Compound, Case, Functional, Remark, "Core-level Mo 3d5/2 binding energy (from the Fermi level, calibrated to one measured line) [eV]", Core-level Mo 3d5/2 binding-energy shift (relative to the substrate's own line) [eV], Initial-state part of the Mo 3d5/2 shift (relative to the substrate's own line) [eV], Final-state (screening) part of the Mo 3d5/2 shift (relative to the substrate's own line) [eV]
Mo(110) (clean surface), "surface Mo atom (bonded to H and 10 Mo, and to C and Al of the adsorbate; 0.1 Å above the adsorbate-free surface's top heavy atom; one of 3 alike) beside intact adsorbed AlEt3, adsorbate coverage of 0.89 per nm²", r2SCAN ΔSCF on r2SCAN+rVV10 geometries, "its lab check passed, but had no case like this; at best metastable, as a reacted form is lower", 227.78, -0.11, 0.00, -0.11